Simulation summary

ScAl in I-4m2 / PBEsol / calculated band gap: 0.00 eV